solution-phase Si-Si bond oxidation of SiH(SiH3)2-SiH3 (Si cluster model, oxidizer: H2O2, solvent: water), 3 further explicit waters, etchant at 1 mol/L, multistep oxidation by r2SCAN-D4/SMD//B3LYP-D4 (remark: this method missed its lab check) -> Gibbs energy barrier at 25 °C (largest rise from the reactants or any minimum reached first) 86.1 kJ/mol, log10 of the Eyring rate per bond in s⁻¹ (25 °C, 1 mol/L of etchant) -2.3
first intermediate in the aqueous cleavage of the Si-Si bond of Si(GeH3)2(OH)-SiH3 (a cluster model of SiGe) by OH⁻, 3 further explicit waters, etchant at 1 mol/L, associative path; at this point: adduct by B3LYP-D4/C-PCM -> Si-Si distance (bond to the leaving group) 2.348 Å
Cl-substituted bixbyite In2O3(111) (initially bare, 6.8 O nm⁻² replaced, 2 Cl for each), 1.78 nm² cell by r2SCAN+rVV10 (remark: a rebuilt layer, which a real surface needn't reach) -> highest occupied level of the slab's upper half (relative to vacuum) -7.91 eV, lowest unoccupied level of the slab's upper half (relative to vacuum) -4.93 eV
gaseous ReBr2, name: rhenium dibromide by r2SCAN-D4//ωB97X-D3(BJ) (remark: not checked against measurements) -> vertical ionization energy 8.79 eV, adiabatic ionization energy 8.48 eV, vertical electron affinity 1.96 eV, adiabatic electron affinity 1.97 eV, anion vertical detachment energy 2.00 eV
*CH3NCH2 → *CH3N + *CH2 on the Al-terminated (110) facet of Al3Ta by RPBE//rev-vdW-DF2 -> activation barrier from the adsorbed reactant 0.97 eV, energy of the transition state relative to the gas-phase reactant 0.31 eV
diamond cubic elemental silicon (Fd-3m, No. 227), (Se_Si + F_i) complex, charge +1, C1 symmetry, local vibrational mode: the only one, mainly a stretch of Si-F by DFT (r2SCAN) -> share of the mode's kinetic energy (on the defect's F) 0.63, share of the mode's kinetic energy (on a Si 1.62 Å from the defect's F) 0.37, angle of the motion from a ⟨111⟩ direction (for the defect's F) 8 degrees
freestanding (01-12)-oriented α-Al2O3 (corundum structure, R-3c) film 8 cation layers thick, indexed on a 4.8 × 4.8 × 13.0 Å cell, bare by PBEsol on r2SCAN+rVV10 geometries (remark: not checked against measurements) -> surface energy (mean of both faces) 1.8 J/m2, energy relative to the bulk α (corundum, R-3c) phase 347.9 meV per cation, magnitude of the difference between its faces' vacuum levels 0.00 eV
trisilylamine adsorbed on a free monolayer of MoS2, with one top S in 16 missing, coverage 0.72 per nm², intact by r2SCAN+rVV10 -> deformation energy of the surface 0.00 eV, deformation energy of the adsorbate 0.01 eV, interaction energy of the deformed adsorbate and surface -0.51 eV, nonlocal dispersion term of the adsorption energy -0.37 eV
slab model of the tetragonal ZrO2 (001) surface (P42/nmc, free-standing, 2 cation layers), indexed on a 3.6 × 3.6 × 5.2 Å cell, bare by one-shot HSE06 on r2SCAN+rVV10 orbitals and geometries (remark: not checked against measurements; the k-mesh can miss a band edge) -> electron affinity (from the bulk band edge, mean of both faces) 2.40 eV
gaseous Al(C2H5)2(acac), 10 Pa in 100 Pa of N2, acac: acetylacetonate by unimolecular rate theory on ωB97M-V//PBE0-D3(BJ) (remark: this method missed its lab check on main-group rates) -> log10 of the total one-step unimolecular decomposition rate in s⁻¹ (100 °C) -18.7, log10 of the total one-step unimolecular decomposition rate in s⁻¹ (200 °C) -11.9, log10 of the total one-step unimolecular decomposition rate in s⁻¹ (300 °C) -7.4, log10 of the total one-step unimolecular decomposition rate in s⁻¹ (400 °C) -3.7, temperature at which the total one-step unimolecular decomposition rate reaches 0.01 s⁻¹ 455 °C
β-Si3N4(10-10) with 4.5 NH2 and 4.5 NH per nm², etch step (*N)3Si(NH2) + HF(g) → (*N)3SiF + NH3(g) (HF replacing NH2), 1.32 nm² cell by HSE06-D3(BJ)//r2SCAN+rVV10 (remark: the saddle covers only a later part of the step) -> calculated gap of the thin slab with its surface states (at the transition state) 4.39 eV
rutile-type TiO2 with 1 Ge substituted for Ti per 8 formula units, (101) film clamped to the lattice of MoO2, space group P1, the ideal rutile cell's axes, single domain at 0 K and fixed strain by r2SCAN+rVV10 with PBEsol's Born charges and ε∞ (remark: this method missed its lab check; the cell is polar, so this may be a frozen ferroelectric's response; undoped rutile TiO2 comes out much too soft) -> permittivity between fields of ±1 MV/cm (normal to the film) 87.9, polarization induced by 1 MV/cm (normal to the film, in the stiffer sense) 7.65 μC/cm², energy density stored at 1 MV/cm (normal to the film, in the stiffer sense) 3.75 J/cm³